Formula; Symmetry; Case; Functional; Remark; Result
ordered Ga0.25Al0.75As0.75Sb0.25; R3m; neutral As-on-Al antisite, 32-site supercell, all Δμ = 0 relative to the elemental phases; DFT (PBE); doubtful: it includes the strain energy of another functional's geometry; energy of formation 2.0 eV
ordered Sn0.5Si0.5O2; P2; neutral O monovacancy (site 4 of 6), 36-site supercell, all Δμ = 0 relative to the elemental phases; DFT (r2SCAN); doubtful: it includes the strain energy of another functional's geometry; energy of formation 2.5 eV
MgCdSTe; P3m1; Cu substituting for Mg, under +1% of biaxial strain in the (0001) plane (on the ordered crystal's own axes), 1 in 9; DFT (PBE); -; max. atomic spin moment m_s 0.226 μB
CoNi3Si8; Cmmm; -; DFT (PBEsol); -; "cell length a 7.576 Å; b lattice parameter 10.70 Å; c 3.787 Å"